First-principles data

Ru(0001) with adsorbed RuF2 was studied in rev-vdW-DF2, where its d_min(Ru_ads-Ru_surf) equals 2.33 Å, its closest F(ads)–Ru(surf) contact equals 2.15 Å and its longest Ru-F bond length in the adsorbate equals 2.05 Å.